DFT-PBEsol run on Ca-doped tetragonal (P42/nmc) ZrO2 with Ca on 3.12% of cation sites and compensating vacancies on 1.56% of O sites, epitaxial constraint: polar phase (111), biaxial strain 0%, orientation of lowest energy for this phase, 1 SQS, Zr31CaO63 (remark: the same calculation in r2SCAN+rVV10 missed its lab check) finished: direction-averaged clamped-strain static permittivity = 50.3, zero-frequency out-of-plane permittivity, strain-clamped, with the fourfold axis roughly 55° from the film normal = 48.1, minimum principal value of the static relative permittivity tensor at fixed strain = 21.1, intermediate principal clamped static permittivity ε^S = 63.8, largest principal static relative permittivity ε^S = 65.9
r²SCAN+rVV10 run on wz-AlN with a cation-site La concentration of 33.3%, film orientation (0001), 0% biaxial strain, Al32La16N48 simulation cell, one quasi-random structure (remark: this method missed its lab check) finished: ε∞ perpendicular to c = 6.03, electronic contribution-only relative permittivity ε∞,33, 3 ∥ c = 6.00
HISS run on oxygen vacancy with incorporated nitrogen near the interface between amorphous Al2O3 and the amorphous InGaZn4O7 beneath it, 5.2 Å from interface 1 on the amorphous Al2O3 side (remark: one site in one model; not checked against measurements) finished: E_bind of N (isolated-atom reference, positive = stable against loss of the atom), same charge 0 with and without the atom = 6.57 eV
RPBE//rev-vdW-DF2 run on reaction Ru(CH2CHCHCH2)(PhEt)* + O* → Ru(CH2CHCHCH)(PhEt)* + OH* on Ru(0001), PhEt: ethylbenzene finished: barrier height from the separately adsorbed reactants = 1.88 eV
r²SCAN ΔSCF on r²SCAN+rVV10 geometries run on a-InGaZnO4 with OH coverage of 6.9 nm⁻², Zn atom (bonded to 2 C, and to O of the surface) of intact adsorbed ZnMe2, adsorbed at a surface density of 0.86 × 10¹⁴ per cm² (remark: its lab check passed, but had no case like this; one small patch, and a learned potential made the glass; the surface is metastable, as it has a lower form; its calibration, in a metal, may not carry over) finished: Zn 2p3/2 binding energy (referenced to the vacuum level of the adsorbate-free surface, calibrated to one measured line) = 1026.50 eV
r²SCAN+rVV10 run on a-AlN, one Ne atom, static structure, most stable location in one simulation box, center-to-nearest-atom distance in undisturbed glass: 2.26 Å, shortest contact: Ne···N 2.39 Å (remark: a learned potential made the glass) finished: highest harmonic normal-mode frequency of the gas species with the glass network fixed = 330 cm^-1, guest harm. vib. freq. (2nd highest, glass fixed) = 190 cm^-1, ω_harm of the guest (3rd highest mode, fixed host) = 170 cm^-1
HSE06 ΔSCF on r²SCAN+rVV10 geometries run on amorphous SiO2 with 4.1 OH per nm², C atom (bonded to 3 H and In; C-In 2.16 Å) of intact adsorbed InMe3, coverage 0.69 per nm² (remark: not checked against measurements; one small patch, and a learned potential made the glass; the surface is metastable, as it has a lower form) finished: EB(C 1s) − EB(C 1s, C bonded to 3 H and In in gas-phase InMe3) = -0.71 eV
r²SCAN-D4//ωB97X-D3(BJ) run on dissociative ionization of gaseous O2CH into HCO + O⁺ + 2 e⁻ by electron impact, parent molecule: the neutral radical of the formato ligand (remark: not checked against measurements) finished: thermochemical threshold at 0 K = 18.28 eV
PBE0-D3(BJ) run on gaseous BiCl2I finished: electric dipole moment = 3.36 D, HOMO level = -7.97 eV, calculated HOMO/LUMO gap, ΔEH-L = 5.35 eV, zero-point vibrational energy = 6.7 kJ/mol, S°(298 K) = 374 J/(mol K), harmonic wavenumber of the most intense infrared absorption = 325 cm^-1
r²SCAN+rVV10 run on HfO2 (Pca2₁), coherently strained (011) film, +3% biaxial, single ferroelectric domain, 1-axis long, 3-axis parallel to the fluorite-referenced polarization (remark: not checked against measurements) finished: C11 = 185 GPa, C22 = 362 GPa, C33 = 361 GPa, C23 = 101 GPa, C13 = 28 GPa, C12 = 65 GPa
r²SCAN on HSE06 geometries run on 3C-SiC, H–vacancy complex (H_i–V_C), polytype: 3C, charge: 0, electron spin: 1/2, symmetry: ~C2v finished: total spin population on the C atoms = 0.27 electrons, total spin population on the H atoms = 0.15 electrons, total spin population on the Si atoms = 0.58 electrons
r²SCAN+rVV10 run on Ti adatom on a free-standing 1T-ZrS2 monolayer with a nearest-neighbour S divacancy across the layer, one vacancy in the top and one in the bottom face (remark: this method missed its lab check; includes a lasting relaxation of the sheet; the empty opening is metastable) finished: binding energy at the most stable site, relative to the free atom (positive = bound) = 4.78 eV, energy of the transition state for crossing the sheet, with the free atom as zero = -3.08 eV, energy of the Ti atom at its global minimum site, bulk Ti as reference = 0.09 eV, relative energy of the pass-through transition state (zero: Ti atom in its bulk) = 1.80 eV, energy of the lowest-energy site referenced to the adatom on the pristine sheet = -0.19 eV, transition-state energy of through-layer migration, adatom on the pristine layer as reference = 1.51 eV
HISS run on oxygen vacancy with incorporated sulfur near the interface between amorphous HfO2 and the amorphous In2O3 beneath it, 1.0 Å from interface 1 on the amorphous HfO2 side (remark: one site in one model; a lower structure may be missing; not checked against measurements) finished: E_bind of S (isolated-atom reference, positive = stable against loss of the atom), same charge +2 with and without the atom = 3.00 eV, sulfur binding energy (positive when bound, relative to the free atom) for EF at the top of the valence band of amorphous In2O3 = 5.95 eV, binding energy of S relative to a free S atom (positive if bound), Fermi level at midgap of amorphous In2O3 = 3.00 eV, binding energy with respect to atomic S (positive = exothermic binding) at EF = EC of amorphous In2O3 = 4.44 eV
r²SCAN+rVV10//rev-vdW-DF2 run on atomic Cl adsorbed on Ru/Si-terminated CsCl-type RuSi(110) (remark: the same calculation in rev-vdW-DF2 missed its lab check) finished: adsorption energy ΔE_ads (exothermic negative) = -3.07 eV, ΔEf [HCl(g)/H2(g) reference] = -0.80 eV
r²SCAN+rVV10//rev-vdW-DF2 run on bond scission of adsorbed CHCHCHCHCHC that gives CCHCHCHCHC* and H* on rhodium (111) (remark: the same calculation in rev-vdW-DF2 missed its lab check; the slab's lower magnetic state isn't used) finished: reaction barrier measured from the adsorbed reactant = 0.35 eV
DFT-r2SCAN run on bixbyite In2O3 (Ia-3, No. 206), F at an interstitial site (F_i), ground-state structure at each charge state q (remark: the supercell may bias an open shell's anisotropy; not checked against measurements) finished: lowest principal value of the force dipole tensor at defect charge q = 0 (positive when it dilates the crystal) = 4.3 eV, intermediate eigenvalue of the elastic dipole tensor in charge state 0 (positive for lattice expansion) = 8.2 eV, largest principal value of the elastic dipole tensor in charge state 0 (positive for lattice expansion) = 12.2 eV
DFT-r2SCAN run on TiSi2 (Fddd, No. 70), isolated 0.64 nm thick (001) slab, 3-atomic-layer slab, axes chosen so that a < b < c (remark: not checked against measurements) finished: energy per atom relative to the bulk crystal at 0 K = 0.554 eV atom⁻¹, surface excess energy based on nominal area at 0 K = 2.03 J m-2
DFT-PBEsol run on WSi2, [001] step on the (110) surface, C11b structure, unreconstructed, one layer high, from the vicinal (210) surface with terraces 6.8 Å wide, mean over the Si atoms with 6 neighbours within 3.13 Å finished: atomic shift from the bulk-truncated position perpendicular to the vicinal plane (positive toward the vacuum) = 0.00 Å, average change from bulk in the lengths of bonds to neighboring atoms = -0.2 %
r²SCAN+rVV10 run on ZrO2 (polar orthorhombic Pca2₁) doped with Ga on 12.5% of the cation sublattice and charge-balanced by vacancies on 3.12% of O sites, film orientation (111), +2% biaxial strain, Zr28Ga4O62 simulation cell, one quasi-random structure (remark: the polar phase is strongly distorted) finished: CN_eff(Ga) = 4.8, average bond length of Ga = 1.946 Å, CN_eff(Zr) = 6.2, average bond length of Zr = 2.133 Å, CN_eff(O) = 3.1, average bond length of O = 2.107 Å
HSE06 on r²SCAN geometries run on amorphous In-Zn oxide (In:Zn = 1:5), O atom (bonded to 2 In and 1 Zn; to 2 In and 2 Zn without the defect; 2.70 Å from the defect) at interstitial H (charge -1; as H on metal; nearest metals Zn at 1.6 Å, Zn at 1.7 Å, Zn at 2.7 Å, Zn at 2.7 Å and Zn at 2.8 Å) (remark: such values missed their lab check; a learned potential made the glass; usually not the lowest form at this charge; the sign means little, as η is near 1) finished: ¹⁷O quadrupolar coupling constant C_Q = 4.64 MHz
r²SCAN + T-matrix and Boltzmann transport run on wurtzite GaN (P63mc), Gd on Ga's site, neutral, 1e20 defects/cm³ (remark: this method missed its lab check) finished: 300 K lattice thermal conductivity k⊥c = 97.5 W m⁻¹ K⁻¹, κL ∥ c at 300 K = 95.1 W m⁻¹ K⁻¹
HSE06+D3(BJ)//r²SCAN+rVV10 run on 4-atom silver nucleus on the surface of monolayer MoS2, lowest-energy isomer identified, without surface reaction (remark: the same calculation in r2SCAN+rVV10 missed its lab check) finished: energy released per atom when isolated adatoms aggregate into the cluster (positive if exothermic) = 0.78 eV, binding energy per atom relative to free atoms (positive = bound) = 1.63 eV, fragmentation energy into adsorbed clusters of 2 and 2 atoms = 1.17 eV
rev-vdW-DF2 run on C2H6(ads) → 2 CH3(ads) on NiSi2(111) with Si termination finished: transition-state C–C bond length for the bond being broken = 2.24 Å, magnitude of the TS imaginary frequency with the slab atoms held fixed = 758 cm^-1, net Bader charge of the adsorbate at the transition state = -0.22 e, zero-point vibrational energy correction to the forward reaction barrier = -0.13 eV
ωB97X-D3(BJ) run on gaseous Hf(NH2)(NMe2)2⁺, singlet, cation of: amidobis(dimethylamido)hafnium finished: Hirshfeld partial charge on hafnium = 1.01 e, q_Hirshfeld(NH2 ligand) = -0.09 e, net charge on each dimethylamido ligand from Hirshfeld population analysis = 0.04 e